orthorhombic TiMoGe (Pnma, no. 62) was studied in PET-OMat-S (machine-learned potential), where its elastic-constant Debye temperature TD equals 459.5 K.
A freestanding sheet of monoclinic W2Mo3S4Se6 (Cm, no. 8) (1L) was studied in HSE12s, where its theoretical direct gap Eg,dir equals 1.888 eV.
The neutral point defect O_i in tetragonal ZrPd6Zn (P4/mmm, no. 123) (periodic cell with 32 atoms) was studied in PBEsol, where its mean density of states in a window of roughly ±0.4 eV centred on EF equals 0.583 states/eV per atom.
Within r²SCAN+D3(BJ)+SOC, cubic MgZrPtPd (F-43m, no. 216) is found to have a theoretical E_gap of 0.00 eV.
The (010) surface plane of monoclinic ScPb2BiO6 (P21/c, no. 14) (11.7 Å thick layer) was studied in HSE06, where its ionization potential equals 6.50 eV.
Within HISS, tetragonal vanadium(III) oxyfluoride (P41212, no. 92) is found to have a largest atomic spin magnetic moment of 1.646 μ_B.
monoclinic Sr2SnS3 (C2/c, no. 15) was studied in PBEsol+D3(BJ) (remark: doubtful), where its directionally averaged hole effective mass (harmonic mean) equals 0.475 m₀.
A (001)-oriented film of Pt4NiCu4 (~7 Å thick, indexed on the ordered crystal's axes, outermost Cu replaced by Ag) was studied in PBEsol, where its vacuum work function equals 5.05 eV.
trigonal Sn3GeS3Se5 (P3m1, no. 156) was studied in r²SCAN+rVV10, where its lattice constant a equals 3.709 Å and its unit-cell edge length c equals 24.40 Å.
A neutral Ge vacancy in CaRhGeSi2 (I4mm) (25-atom cell, from the pure elements) was studied in LDA (remark: doubtful: it includes the strain energy of another functional's geometry), where its defect formation enthalpy ΔHf equals 2.15 eV.
Within HISS+SOC, the (110) surface of zinc-blende BePo (F-43m) (8.2 Å film) is found to have an E_vac − E_CBM of 3.02 eV.
The point defect Cu_Mn in monoclinic dicesium manganese tetrachloride (C2/m, no. 12) (sublattice concentration 1/4) was studied in rSCAN, where its net μ_spin per cell equals 4 μ_B and its largest atomic spin magnetic moment equals 4.396 μ_B.
The (100) surface plane of tetragonal tripotassium vanadate (I-42m, no. 121) (11.1 Å thick layer) was studied in r²SCAN, where its surface formation energy equals 0.28 J/m^2.
Within PBEsol, the (010) surface plane of orthorhombic V5Mn6Si (Cmmm, no. 65) (18.0 Å thick layer) (remark: doubtful) is found to have a total magnetic moment per atom of 0.09 μB per atom.
Within HSE12s, Ta3NbSe8 (P-3m1) is found to have a theoretical E_gap of 0.00 eV.
Within PBEsol, the neutral point defect Ga_i in tetragonal In5GaS8 (I-4, no. 82) (periodic cell with 28 atoms) is found to have a mean density of states in a window of roughly ±0.4 eV centred on EF of 0.171 states/eV per atom.